First-principles data

Task: estimate the LDA result for Kr in P63/mmc (remark: doubtful: it includes the strain energy of another functional's geometry).
Answer: E − E_fcc 4.09 meV/atom

Q: What does MS0 give for Xe in P6₃/mmc (remark: doubtful: it includes the strain energy of another functional's geometry)?
A: The E − E_fcc is -0.26 meV/atom.